Calculated properties

Ag2Hg2TiS4 (I-42m) by HSE (remark: doubtful: it relaxed to a cell whose proportions differ from the given one's by over 8%) → formation energy -0.29 eV per atom
Y3TiO6 (R3) by r2SCAN+D3(BJ)-ATM → formation energy -3.65 eV per atom